{"formula": "RhSi", "sg": "Pnma", "case": "Sb migration by the interstitial mechanism, axes b < a < c", "xc": "r²SCAN", "remark": "not checked against measurements", "migration energy along [010] [eV]": 2.69, "barrier to migration parallel to the (100) plane [eV]": 2.84, "migration barrier in all three dimensions [eV]": 3.02, "formation energy of the highest transition state for Sb migration, referenced to bulk Sb [eV]": 6.21}
{"formula": "Ta₂AlC", "sg": "P6₃/mmc, No. 194", "case": "Os diffusion by exchange with a vacancy, substitutional on the Al site, paired with V_Al", "xc": "r²SCAN", "remark": "not checked against measurements; activation energies built on it missed their lab check", "barrier to migration parallel to the (001) plane [eV]": 1.24, "peak energy of the highest impurity–vacancy exchange step, measured from the most strongly bound impurity–vacancy pair [eV]": 1.24}
{"formula": "cubic Y2O3", "sg": "Ia-3", "case": "As migration by the interstitial mechanism, path: the lowest for long-range travel, charge +3", "xc": "GGA-PBEsol", "remark": "not checked against measurements", "diffusion barrier [eV]": 1.83, "migration volume ΔV_m = ∂E_m/∂P [Å3]": 6.3, "strain derivative of the migration barrier for biaxial strain in the (001) plane (tensile positive), minimum over orientations [meV/%]": -147, "biaxial strain sensitivity of the activation energy for migration, (001) plane, tension positive, signed maximum over orientations [meV/%]": -8, "min. dE_m/dε over orientations (uniaxial stress ∥ [110], tensile ε > 0) [meV/%]": -102, "upper limit over orientations of the slope of hopping barrier versus tensile strain, uniaxial loading along [110] [meV/%]": 49}
{"formula": "Ta4N3", "sg": "I4/mmm", "case": "Ag migration by the interstitial mechanism, vacancy-ordered rock-salt structure", "xc": "r²SCAN", "remark": "not checked against measurements; the ideal crystal is unstable in this method", "barrier to migration parallel to the (001) plane [eV]": 4.19, "upper bound on the barrier to 3D long-range migration, E_m [eV]": 4.66, "formation energy of the highest transition state for Ag migration, referenced to bulk Ag [eV]": 11.20}
{"formula": "Ni2Al3", "sg": "P-3m1", "case": "Au migration by the vacancy mechanism, on Al's site, paired with a vacancy of Al", "xc": "r²SCAN", "remark": "not checked against measurements; activation energies built on it missed their lab check", "barrier to migration parallel to the (001) plane [eV]": 1.06, "upper bound on the barrier to 3D long-range migration, E_m [eV]": 1.81, "peak energy of the highest impurity–vacancy exchange step, measured from the most strongly bound impurity–vacancy pair [eV]": 1.06}
{"formula": "Zr", "sg": "P63/mmc", "case": "Cd migration by the vacancy mechanism, on Zr's site, paired with a vacancy of Zr", "xc": "r²SCAN", "remark": "not checked against measurements", "barrier to migration parallel to the (001) plane [eV]": 0.83, "upper bound on the barrier to 3D long-range migration, E_m [eV]": 0.96, "peak energy of the highest impurity–vacancy exchange step, measured from the most strongly bound impurity–vacancy pair [eV]": 0.83, "solute–vacancy binding energy (positive = attractive) [eV]": 0.08}
{"formula": "rhodium aluminide (RhAl)", "sg": "Pm3̄m, No. 221", "case": "Ga diffusion by exchange with a vacancy, substitutional on the Al site, paired with V_Al", "xc": "r²SCAN", "remark": "not checked against measurements; activation energies built on it missed their lab check", "migration barrier in all three dimensions [eV]": 2.22, "peak energy of the highest impurity–vacancy exchange step, measured from the most strongly bound impurity–vacancy pair [eV]": 1.81}
{"formula": "gold (Au)", "sg": "Fm3̄m, No. 225", "case": "Hf diffusion by exchange with a vacancy, substitutional on the Au site, paired with V_Au", "xc": "PBEsol on r²SCAN geometries", "remark": "not checked against measurements", "migration barrier in all three dimensions [eV]": 1.50, "peak energy of the highest impurity–vacancy exchange step, measured from the most strongly bound impurity–vacancy pair [eV]": 1.50, "solute–vacancy binding energy (positive = attractive) [eV]": 0.03}
{"formula": "diffusion of the pair of substitutional Cu and a vacancy on Al sites in bulk CsCl-type IrAl", "xc": "r²SCAN", "remark": "not checked against measurements", "migration barrier E_m [eV]": 2.61}
{"formula": "vanadium aluminum carbide (V₂AlC)", "sg": "P6₃/mmc, No. 194", "case": "Bi diffusion by exchange with a vacancy, substitutional on the Al site, paired with V_Al", "xc": "RPBE on r²SCAN geometries", "remark": "not checked against measurements; activation energies built on it missed their lab check", "barrier to migration parallel to the (001) plane [eV]": 0.84, "peak energy of the highest impurity–vacancy exchange step, measured from the most strongly bound impurity–vacancy pair [eV]": 0.44}
{"formula": "Mo vacancy at the Si-terminated C11b MoSi₂(001) surface", "case": "unreconstructed, termination with the lowest surface energy", "xc": "GGA-PBEsol", "remark": "the same calculation in r2SCAN missed its lab check on pure metals' adatoms; a lower path may exist; this ideal face wouldn't be stable in equilibrium", "E_m [eV]": 2.98}
{"formula": "diffusion of the interstitial H along the Σ5 (210)[001] symmetric tilt grain boundary in fluorite NiSi2", "xc": "RPBE", "remark": "not checked against measurements", "migration barrier along [001] [eV]": 0.96, "migration barrier along [12̄0] [eV]": 1.05, "migration barrier along the easiest direction, referenced to bulk [eV]": 0.78, "migration barrier in the easiest direction minus the bulk's, plus the segregation energy [eV]": -0.44}
{"formula": "titanium carbide (TiC)", "sg": "Fm3̄m, No. 225", "case": "Li diffusion by exchange with a vacancy, substitutional on the Ti site, paired with V_Ti", "xc": "RPBE on r²SCAN geometries", "remark": "not checked against measurements; a lower path may be missing; activation energies built on it missed their lab check", "migration barrier in all three dimensions [eV]": 4.79, "peak energy of the highest impurity–vacancy exchange step, measured from the most strongly bound impurity–vacancy pair [eV]": 4.15}
{"formula": "alpha-calcium fluoride", "case": "In hopping between interstitial positions, path: the lowest for long-range travel, charge +1", "xc": "r²SCAN", "remark": "depends on the cell's size; not checked against measurements", "diffusion barrier [eV]": 1.67}
{"formula": "RuTi", "sg": "Pm3̄m, No. 221", "case": "Sc diffusion by exchange with a vacancy, substitutional on the Ti site, paired with V_Ti", "xc": "PBEsol on r²SCAN geometries", "remark": "not checked against measurements; an upper bound; activation energies built on it missed their lab check", "migration barrier in all three dimensions [eV]": 2.59, "peak energy of the highest impurity–vacancy exchange step, measured from the most strongly bound impurity–vacancy pair [eV]": 2.15}
{"formula": "Si2N2O", "sg": "Cmc21", "case": "As migration by the interstitial mechanism, path: the lowest for long-range travel along one line, charge +1", "xc": "r²SCAN", "remark": "a change of spin could lower the barrier; not checked against measurements", "diffusion barrier [eV]": 0.57}
{"formula": "Ti₂AlN", "sg": "P6₃/mmc, No. 194", "case": "Bi diffusion by exchange with a vacancy, substitutional on the Al site, paired with V_Al", "xc": "RPBE on r²SCAN geometries", "remark": "not checked against measurements; activation energies built on it missed their lab check", "barrier to migration parallel to the (001) plane [eV]": 0.75, "peak energy of the highest impurity–vacancy exchange step, measured from the most strongly bound impurity–vacancy pair [eV]": 0.45}
{"formula": "diffusion of the N self-interstitial along the Σ5 (310)[001] symmetric tilt grain boundary in rock-salt TiN", "xc": "GGA-PBEsol", "remark": "not checked against measurements", "migration barrier along [001] [eV]": 1.85, "migration barrier along [13̄0] [eV]": 2.43, "migration barrier along the easiest direction, referenced to bulk [eV]": 1.08, "migration barrier in the easiest direction minus the bulk's, plus the segregation energy [eV]": -2.65}
{"formula": "ruthenium aluminide (RuAl)", "sg": "Pm3̄m, No. 221", "case": "Cd diffusion by exchange with a vacancy, substitutional on the Al site, paired with V_Al", "xc": "PBEsol on r²SCAN geometries", "remark": "not checked against measurements; a structure wasn't relaxed in its final electronic state; an upper bound; activation energies built on it missed their lab check", "migration barrier in all three dimensions [eV]": 3.60, "peak energy of the highest impurity–vacancy exchange step, measured from the most strongly bound impurity–vacancy pair [eV]": 3.60}
{"formula": "TiB2", "sg": "P6/mmm", "case": "Sn migration by the interstitial mechanism", "xc": "optB86b-vdW on r²SCAN geometries", "remark": "not checked against measurements; a lower path may be missing", "barrier to migration parallel to the (001) plane [eV]": 3.47, "upper bound on the barrier to 3D long-range migration, E_m [eV]": 4.50, "diffusion barrier between interstitial sites, excluding paths that rest on a host atom's site [eV]": 4.63}
{"formula": "monoclinic zirconium dioxide", "case": "Ta hopping between interstitial positions, path: the lowest for long-range travel along one line, charge +2", "xc": "HSE", "remark": "not checked against measurements", "diffusion barrier [eV]": 2.73}
{"formula": "molybdenum monocarbide (MoC)", "sg": "P6̄m2, No. 187", "case": "Ag diffusion by exchange with a vacancy, substitutional on the C site, paired with V_C", "xc": "r²SCAN", "remark": "not checked against measurements; an upper bound; activation energies built on it missed their lab check", "barrier to migration parallel to the (001) plane [eV]": 2.94, "upper bound on the barrier to 3D long-range migration, E_m [eV]": 4.45, "peak energy of the highest impurity–vacancy exchange step, measured from the most strongly bound impurity–vacancy pair [eV]": 1.59}
{"formula": "WN", "sg": "Pm-3m", "case": "Sn migration by the interstitial mechanism", "xc": "PBEsol on r²SCAN geometries", "remark": "not checked against measurements; a lower path may be missing", "migration barrier in all three dimensions [eV]": 5.62, "formation energy of the highest transition state for Sn migration, referenced to bulk Sn [eV]": 10.02}
{"formula": "molybdenum mononitride (MoN)", "sg": "Pnma, No. 62", "case": "Re hopping between interstitial positions, a > c > b", "xc": "PBEsol on r²SCAN geometries", "remark": "not checked against measurements; the perfect host can distort, which makes this less sure", "migration energy along [010] [eV]": 3.82, "upper bound on the barrier to 3D long-range migration, E_m [eV]": 3.82, "formation energy of the highest transition state for Re migration, referenced to bulk Re [eV]": 11.91}
{"formula": "TiTaN₂", "sg": "I4₁/amd, No. 141", "case": "Sn diffusion by exchange with a vacancy, ordered-alloy cell, substitutional defect at N as a complex with a N monovacancy", "xc": "PBEsol on r²SCAN geometries", "remark": "not checked against measurements; activation energies built on it missed their lab check", "migration energy along [010] [eV]": 2.47, "upper bound on the barrier to 3D long-range migration, E_m [eV]": 2.56, "peak energy of the highest impurity–vacancy exchange step, measured from the most strongly bound impurity–vacancy pair [eV]": 1.29}
{"formula": "ditantalum nitride (Ta₂N)", "sg": "P3̄1m, No. 162", "case": "Mg diffusion by exchange with a vacancy, substitutional on the Ta site, paired with V_Ta", "xc": "RPBE on r²SCAN geometries", "remark": "not checked against measurements; activation energies built on it missed their lab check", "barrier to migration parallel to the (001) plane [eV]": 3.61, "upper bound on the barrier to 3D long-range migration, E_m [eV]": 4.16, "peak energy of the highest impurity–vacancy exchange step, measured from the most strongly bound impurity–vacancy pair [eV]": 1.50}
{"formula": "niobium diboride (NbB₂)", "sg": "P6/mmm, No. 191", "case": "Mg diffusion by exchange with a vacancy, substitutional on the Nb site, paired with V_Nb", "xc": "RPBE on r²SCAN geometries", "remark": "not checked against measurements; activation energies built on it missed their lab check", "barrier to migration parallel to the (001) plane [eV]": 6.08, "upper bound on the barrier to 3D long-range migration, E_m [eV]": 8.23, "peak energy of the highest impurity–vacancy exchange step, measured from the most strongly bound impurity–vacancy pair [eV]": 2.71}
{"formula": "diffusion of the pair of substitutional Al and a vacancy on Si sites in bulk C11b WSi2", "xc": "r²SCAN", "remark": "not checked against measurements", "migration barrier E_m [eV]": 0.67}
{"formula": "IrSi", "sg": "Pnma", "case": "Mg migration by the interstitial mechanism, axes b < a < c", "xc": "optB86b-vdW on r²SCAN geometries", "remark": "not checked against measurements", "migration energy along [010] [eV]": 1.15, "barrier to migration parallel to the (100) plane [eV]": 1.63, "migration barrier in all three dimensions [eV]": 2.09, "formation energy of the highest transition state for Mg migration, referenced to bulk Mg [eV]": 2.63, "ΔE (true interstitial − most stable form, on a host atom's site) [eV]": 0.88, "diffusion barrier between interstitial sites, excluding paths that rest on a host atom's site [eV]": 0.75}
{"formula": "diffusion of the Si self-interstitial along the coincidence interface of B20 CoSi(001) with N-terminated TiN(111)", "case": "6:15 surface unit cells, twist angle 0°, in-plane strain in TiN of 1.5% and -2.4%", "xc": "RPBE", "remark": "the same calculation in r2SCAN missed its lab check; an idealized interface; the defect's lowest form includes an antisite, and might come apart; not relaxed in its magnetic state; the interface was relaxed in a higher electronic state", "migration barrier along [100] [eV]": 1.50}
{"formula": "zirconium carbide (ZrC)", "sg": "Fm3̄m, No. 225", "case": "Nb diffusion by exchange with a vacancy, substitutional on the Zr site, paired with V_Zr", "xc": "RPBE on r²SCAN geometries", "remark": "not checked against measurements; a lower path may be missing; may be too low, as another hop didn't converge; activation energies built on it missed their lab check", "migration barrier in all three dimensions [eV]": 4.96, "peak energy of the highest impurity–vacancy exchange step, measured from the most strongly bound impurity–vacancy pair [eV]": 4.96}
{"formula": "diffusion of the interstitial H along the coincidence interface of Si-terminated CoSi2(111) with Ru(0001)", "case": "7:13 coincidence cell, rotation angle 5.2°, Ru strained by 2% and 2%", "xc": "r²SCAN", "remark": "this method missed its lab check; an idealized interface", "migration barrier along [1̄01] [eV]": 0.44, "migration barrier along [12̄1] [eV]": 0.44, "migration barrier along the easiest direction, referenced to bulk [eV]": 0.24, "migration barrier in the easiest direction minus the bulk's, plus the segregation energy [eV]": -0.56}